{"compound": "Sm2SbN", "space_group": "P4/nmm", "method": "r2SCAN meta-GGA", "enthalpy of formation [eV per atom]": -1.55}
{"compound": "MoAs", "space_group": "P-6m2", "method": "r2SCAN+rVV10", "net magnetization [μB per atom]": 0.00}
{"compound": "Os2Pa", "space_group": "Fd-3m", "method": "r2SCAN, from the Fermi surface", "⟨ħω_p⟩ [eV]": 3.80}
{"compound": "PdZr6Sb2", "space_group": "P-62m", "method": "DFT (PBE)", "mass density [g/cm^3]": 7.50, "formation energy ΔEcp relative to the most competing phases [meV per atom]": -17, "E_coh per atom [eV per atom]": 5.76, "density of states at the Fermi energy [per eV per atom]": 0.75}